{"compound": "amorphous Ga-Zn-O with Ga:Zn = 5:1", "system": "O atom (bonded to 2 Ga and 1 Zn at 1.82 to 2.20 Å), quenched structure 4, no defects", "method": "r2SCAN with semicore states", "remark": "such values missed their lab check; a learned potential made the glass", "nuclear quadrupole coupling constant C_Q of ¹⁷O [MHz]": 4.19}
{"compound": "vitreous GeSe2", "system": "one H2O molecule", "method": "PBE0-D3(BJ) on r2SCAN+rVV10 geometries", "remark": "not checked against measurements; a learned potential made the glass", "dissolution energy at the most favourable site (referenced to the free gas, negative for binding, 5-cell median) [eV]": -0.51}
{"compound": "the reaction CO2* → CO* + O* on Mo(321) precovered with 9.0 CO per nm²", "system": "1.11 nm² cell", "method": "RPBE//rev-vdW-DF2", "remark": "the layer rearranges into a higher form than its reference, and a lower one may exist; the layer has a lower arrangement that the search missed; the barrier may be far too high, as the path may not begin at the reactant's lowest pose; the search may have missed a lower arrangement of the layer", "reaction barrier measured from the adsorbed reactant [eV]": 0.46}
{"compound": "gas-phase abstraction from SiH(CH3)3 by atomic chlorine to form SiH(CH2)(CH3)2 and HCl", "method": "PW6B95-D3(BJ)//ωB97X-D3(BJ)", "remark": "the same calculation in ωB97M-V missed its lab check on activation energies; the saddle lies below the separated products", "H(TS) − H(separated reactants) at 298 K on the doublet (S = 1/2) surface [kJ/mol]": -23.7}
{"compound": "Ir (iridium)", "space_group": "Fm-3m, #225", "system": "Ti solute substituting for Ir at the 60° dislocation with Burgers vector 1/2⟨110⟩, Burgers vector b = 1/2⟨110⟩, ξ = ⟨110⟩, glide on (111), linear defect density of 1 per 8.1 Å", "method": "PBEsol", "lowest-energy site to core center distance [Å]": 2.1, "ΔV/V (Voronoi) of its most favorable site in the clean core [%]": 4.3}
{"compound": "calcium segregated at the Cu(111)∥Ru(0001) coincidence interface", "system": "substitutional solute on the most compressed Cu site, one solute atom per 0.72 nm² of interface, 13:12 surface-cell coincidence, in-plane rotation of 16.1°, in-plane strains of -2.7% and -2.7% in Ru", "method": "r²SCAN", "remark": "not checked against measurements; an idealized interface, with no sites tried inside the Ru", "energy change on moving the solute from a substitutional site in bulk Cu to the segregation site [eV]": 0.11}
{"compound": "TiAl", "space_group": "P4/mmm", "system": "interstitial He, most stable site, He next to 1 Ti and 4 Al", "method": "r²SCAN", "remark": "run without spin, though r2SCAN would give the crystal moments", "Bader charge on He [e]": -0.23, "volume of the He atom's Bader basin [Å3]": 4.4}
{"compound": "monoclinic ZrO2", "space_group": "P21/c", "system": "Cl on O's site next to N on O's site, charge +1, spin 1/2, on the O site with 3 Zr at a mean 2.09 Å and the O site with 3 Zr at a mean 2.09 Å, about C1 symmetry, nucleus: Zr with 6 O at 2.06 to 2.30 Å and 1 N at 2.16 Å, 2.16 Å from the atom with the most spin", "method": "PBEsol on HSE06 geometries", "remark": "this charge is never the stable one; the isotropic part lacks core polarization", "axial hyperfine parameter b of ⁹¹Zr (defined by A∥ = a + 2b) [MHz]": -1.71}
{"compound": "single interstitial Pd atom in a-Pd80Si20", "system": "initially placed in the largest voids and relaxed, averaged over sites", "method": "r²SCAN", "remark": "not checked against measurements; a learned potential made the glass; some hops end in hardly any well", "solution energy at the saddle point of the lowest-barrier hop, relative to bulk Pd [eV]": 1.38}
{"compound": "N at the symmetric Σ17 [001] tilt grain boundary with (530) boundary plane in bcc W", "system": "0.88 nm² per solute atom", "method": "RPBE", "remark": "the same calculation in r2SCAN missed its lab check", "E_seg,min (from a bulk W interstitial site, negative if bound) [eV]": -2.37}
{"compound": "CH2CHC/Rh(100)", "method": "r2SCAN+rVV10//rev-vdW-DF2", "remark": "the same calculation in rev-vdW-DF2 missed its lab check", "reaction energy of formation from gaseous CH4 and gaseous H2 [eV]": 2.46}
{"compound": "GaMe3 adsorbed on GaN(10-10), with one OH on each top Ga and one H on each top N", "system": "1.01 intact molecules per nm²", "method": "r2SCAN+rVV10", "min. d(Ga–O), adsorbate Ga to surface O [Å]": 2.07, "largest change in gallium-carbon bond length on adsorption [Å]": 0.043}